- gallium nitride (GaN), defect pair of Mn incorporated on the Ga sublattice and Sc incorporated on the Ga sublattice, charge +1, spin 3/2, about Cs symmetry, nucleus: Ga with 4 N at 1.92 to 1.97 Å, 3.24 Å from the atom with the most spin, mean of 2 alike: r2SCAN on HSE06 geometries (remark: the isotropic part lacks core polarization; in a test radical the isotropic part was over 25% off the all-electron value) A_iso(⁶⁹Ga) 22.2 MHz, b(⁶⁹Ga) (axial hf term, A∥ = a + 2b) 1.85 MHz
- gallium phosphide (GaP), Hg incorporated on the Ga sublattice, charge 0, spin 1/2, about Cs symmetry, nucleus: Ga with 4 P at 2.34 to 2.37 Å, 2.34 Å from the atom with the most spin, mean of 2 alike: DD-PBE0 on HSE06 geometries (remark: probably depends on the cell's size; sensitive to the k-mesh; the isotropic part lacks core polarization) A_iso(⁶⁹Ga) -28.8 MHz, b(⁶⁹Ga) (axial hf term, A∥ = a + 2b) 2.08 MHz
- beta-gallium oxide (C2/m, monoclinic), defect pair of Ge incorporated on the Ga sublattice and Ti incorporated on the Ga sublattice, charge +1, spin 1/2, on the Ga site with 4 O at a mean 1.84 Å and the Ga site with 6 O at a mean 2.00 Å, about C1 symmetry, nucleus: Ga with 4 O at 1.82 to 1.88 Å, 3.32 Å from the atom with the most spin: PBEsol on HSE06 geometries (remark: rough, as it's sensitive to the k-mesh; the isotropic part lacks core polarization) A_iso(⁶⁹Ga) 25.1 MHz, b(⁶⁹Ga) (axial hf term, A∥ = a + 2b) 1.03 MHz